Task: estimate the PBEsol result for CaOSZn [#25] (remark: doubtful: the cell and its end members may not have kept one structure).
Answer: mixing energy relative to CaZnO₂ and CaZnS₂ in the Pmmn structure 193.7 meV atom⁻¹